[PBE] rhombohedral MgZnO2 [R-3m]: calculated electronic band gap = 2.1 eV [lab value: Mg0.5Zn0.5O (alloy): band gap = 4.5 eV (film, metastable solid solution)]
[LDA] orthorhombic HfSnO4 [Cmmm], (010) surface plane, t_film = 13.6 Å: calculated electronic band gap = 1.6 eV